Calculated properties

Compound & Space group & System & Theory & E$_f$ [eV per atom] & experimental value \\
\hline
Hg$_3$BeS$_4$ & R$\bar{3}$ & - & r2SCAN+rVV10 & -0.4 & - \\
ScAs$_3$Se$_6$ & Pmn2$_1$ & - & r2SCAN+rVV10 & -0.6 & - \\
cadmium telluride & P$\bar{3}$m1 & - & r2SCAN+rVV10 & -0.4 & CdTe (F-43m): formation enthalpy -92.5 kJ/mol (single crystal, 298 K) \\
SrPdSi & P2$_1$3 & - & r2SCAN & -0.8 & - \\
BaSrLaSc$_2$AlO$_8$ & Pc & - & r2SCAN & -3.5 & - \\
V$_2$Mo$_3$N$_6$ & P6$_3$/mcm & - & r2SCAN & -0.9 & - \\
CuWNO$_6$ & P$\bar{1}$ & - & r2SCAN+rVV10 & -1.2 & - \\
Pd$_2$Ir$_2$S$_5$ & P$\bar{1}$ & - & r2SCAN+rVV10 & -0.4 & - \\
FrWCl$_7$ & P1 & - & r2SCAN & -1.3 & - \\
La$_2$TiAu$_4$O$_2$ & Pnma & - & r2SCAN & -1.7 & - \\
BaMgTe2 & Pnma & - & r2SCAN+rVV10 & -1.5 & - \\
Sr$_2$Zn$_2$TiN$_4$ & P2$_1$/c & - & r2SCAN & -0.8 & - \\
Ni$_3$SnTe$_4$ & P$\bar{3}$m1 & - & r2SCAN+rVV10 & -0.1 & - \\
NbO2 & P21/c & no spin & r2SCAN & -2.8 & Nb2O4 (I41/a): formation enthalpy -387.8 kcal/mol (298 K) \\
NaBaP & P6$_3$/mmc & - & HSEsol & -0.8 & - \\
Ca4TiO5 & R-3 & - & r2SCAN+U & -3.1 & - \\
Al$_2$VO$_4$ & P4$_1$22 & - & HSE06 & -3.0 & - \\
Y$_4$CoSi$_2$ & Pm & - & r2SCAN & -0.6 & - \\
MnTh$_2$N$_3$ & Immm & - & r2SCAN & -1.6 & - \\
GaGe$_{14}$Bi & F$\bar{4}$3m & - & r2SCAN & 0.0 & - \\
K$_8$MnGa$_7$O$_{16}$(OH)$_4$ & P1 & - & r2SCAN & -1.8 & - \\
CrOsO$_4$ & P2$_1$/c & - & r2SCANh & -1.7 & - \\
Ti2Zn3Si & Pmc21 & - & r2SCAN & -0.4 & - \\
Ti$_3$Cr$_3$SnGeSi & P$\bar{6}$ & - & r2SCAN & -0.4 & - \\